Cu3NbS4(100) on orthorhombic BaTiO3(100)
functional: r2SCAN+rVV10
separation work: 0.865 J/m²
shortest distance across the interface: 1.98 Å
interface dipole: 1.21 eV

NaYS2(10-14) on BaSnO3(100)
functional: r2SCAN+rVV10
separation work: 2.04 J/m²
shortest distance across the interface: 2.44 Å
interface dipole: 0.525 eV

Bi3Se4(0001) on cubic BN(110)
functional: r2SCAN+rVV10
remark: this method failed a lab check: work of separation
separation work: 0.268 J/m²

tetragonal GeO2(100) on CdTe(110)
functional: r2SCAN+rVV10
separation work: 0.328 J/m²
shortest distance across the interface: 2.47 Å
interface dipole: 0.527 eV

RhTe(10-10) on Ag(110)
functional: r2SCAN+rVV10
separation work: 1.51 J/m²
shortest distance across the interface: 2.81 Å
Φ(film) − Φ(substrate): 0.581 eV

Pb(111) coating on Al-terminated 211 MAX-type Ti2AlN(0001)
functional: r2SCAN+rVV10
ideal work of separation (W_sep): 1.33 J/m²
work of adhesion (limited to the metal's work of cohesion): 0.931 J/m²
contact angle: 0 degrees
interface distance d_int: 2.56 Å

Pm-3m LaPd3(100) on P63/mmc AuSn(10-11)
functional: r2SCAN+rVV10
separation work: 2.90 J/m²
shortest distance across the interface: 2.61 Å
Φ(film) − Φ(substrate): 0.185 eV

hexagonal MoS2(0001) on CuInS2(101)
functional: r2SCAN+rVV10
separation work: 0.255 J/m²
shortest distance across the interface: 2.30 Å
interface dipole: -0.231 eV

WS2(0001) on SnF3(111)
functional: r2SCAN+rVV10
separation work: 0.174 J/m²
shortest distance across the interface: 3.20 Å
interface dipole: -0.190 eV

Ni3S2(10-11) on Y2C3(100)
functional: r2SCAN+rVV10
separation work: 2.34 J/m²
shortest distance across the interface: 2.01 Å
Φ(film) − Φ(substrate): 1.77 eV

Cu3Au(111) coating on TaN-terminated ε-Fe2N-type Ta2N(11−21)
functional: r2SCAN+rVV10
ideal work of separation (W_sep): 3.15 J/m²
work of adhesion (limited to the metal's work of cohesion): 3.15 J/m²
contact angle: 20.6 degrees
interface distance d_int: 2.13 Å

cubic NbN(100) on TeO2(101)
functional: r2SCAN+rVV10
remark: this method failed a lab check: work of separation
separation work: 1.47 J/m²